DFT results

rock salt TiN | WC (remark: doubtful: it includes the strain energy of another functional's geometry) | formation energy from the elements -1.9 eV/atom; vs lab value: formation enthalpy = -336 kJ/mol (NaCl type, 298 K)
monoclinic lanthanum lutetium oxide (La3LuO6) (Cm) | DFT (PBEsol) | formation energy from the elements -3.5 eV/atom